Computed values

Formula; Space group; Method; Volume per atom [A^3/atom]
Cu2 Mg3 Y2; Cmmm, no. 65; r²SCAN+rVV10; 22.1
NiCu3; Pmmn; PBEsol; 11.0